Simulation summary

compound  system  theory  result
an isolated pair of neutral Mg and La atoms  lowest electronic state found  scalar-relativistic r2SCAN  splitting between the two lowest-energy electron configurations found (R = 0.25 Å) 0.09 eV; splitting between the two lowest-energy electron configurations found (R = 0.3 Å) 0.31 eV; splitting between the two lowest-energy electron configurations found (R = 0.35 Å) 0.41 eV; splitting between the two lowest-energy electron configurations found (R = 0.45 Å) 0.51 eV; splitting between the two lowest-energy electron configurations found (R = 0.5 Å) 0.50 eV; splitting between the two lowest-energy electron configurations found (R = 0.6 Å) 0.20 eV
isolated neutral Ca–In atom pair  lowest electronic state identified  scalar-relativistic r2SCAN  splitting between the two lowest-energy electron configurations found (R = 1.6 Å) 0.14 eV; splitting between the two lowest-energy electron configurations found (R = 1.8 Å) 0.38 eV; splitting between the two lowest-energy electron configurations found (R = 2 Å) 0.69 eV; splitting between the two lowest-energy electron configurations found (R = 2.4 Å) 0.66 eV; splitting between the two lowest-energy electron configurations found (R = 2.6 Å) 0.29 eV; splitting between the two lowest-energy electron configurations found (R = 2.8 Å) 0.01 eV
isolated neutral Li–Cr atom pair  lowest electronic state identified  scalar-relativistic r2SCAN  splitting between the two lowest-energy electron configurations found (R = 1.6 Å) 0.88 eV; splitting between the two lowest-energy electron configurations found (R = 1.8 Å) 0.89 eV; splitting between the two lowest-energy electron configurations found (R = 2 Å) 0.83 eV; splitting between the two lowest-energy electron configurations found (R = 2.2 Å) 0.77 eV
isolated neutral Cd–Sb atom pair  lowest electronic state identified  scalar-relativistic r2SCAN  splitting between the two lowest-energy electron configurations found (R = 2.2 Å) 0.41 eV; splitting between the two lowest-energy electron configurations found (R = 2.4 Å) 0.01 eV; splitting between the two lowest-energy electron configurations found (R = 2.6 Å) 0.32 eV; splitting between the two lowest-energy electron configurations found (R = 2.8 Å) 0.60 eV
isolated neutral Ne–I atom pair  lowest electronic state identified  scalar-relativistic r2SCAN  splitting between the two lowest-energy electron configurations found (R = 0.2 Å) 0.50 eV; splitting between the two lowest-energy electron configurations found (R = 0.3 Å) 0.29 eV; splitting between the two lowest-energy electron configurations found (R = 0.4 Å) 0.11 eV; splitting between the two lowest-energy electron configurations found (R = 0.45 Å) 0.15 eV; splitting between the two lowest-energy electron configurations found (R = 0.5 Å) 0.11 eV; splitting between the two lowest-energy electron configurations found (R = 2.2 Å) 0.90 eV
isolated neutral Kr–Hf atom pair  lowest electronic state identified  scalar-relativistic r2SCAN  splitting between the two lowest-energy electron configurations found (R = 1.8 Å) 0.05 eV; splitting between the two lowest-energy electron configurations found (R = 2 Å) 0.04 eV; splitting between the two lowest-energy electron configurations found (R = 2.2 Å) 0.04 eV; splitting between the two lowest-energy electron configurations found (R = 2.4 Å) 0.03 eV; splitting between the two lowest-energy electron configurations found (R = 2.6 Å) 0.01 eV; splitting between the two lowest-energy electron configurations found (R = 2.8 Å) 0.04 eV
isolated neutral Al–Ar atom pair  lowest electronic state identified  scalar-relativistic r2SCAN  splitting between the two lowest-energy electron configurations found (R = 2.6 Å) 0.95 eV; splitting between the two lowest-energy electron configurations found (R = 2.8 Å) 0.67 eV; splitting between the two lowest-energy electron configurations found (R = 3 Å) 0.46 eV; splitting between the two lowest-energy electron configurations found (R = 3.25 Å) 0.28 eV
isolated neutral Sb–Tl atom pair  lowest electronic state identified  scalar-relativistic r2SCAN  splitting between the two lowest-energy electron configurations found (R = 0.4 Å) 0.90 eV; splitting between the two lowest-energy electron configurations found (R = 0.45 Å) 0.04 eV; splitting between the two lowest-energy electron configurations found (R = 0.5 Å) 0.16 eV; splitting between the two lowest-energy electron configurations found (R = 0.7 Å) 0.50 eV; splitting between the two lowest-energy electron configurations found (R = 0.8 Å) 0.20 eV; splitting between the two lowest-energy electron configurations found (R = 0.9 Å) 0.71 eV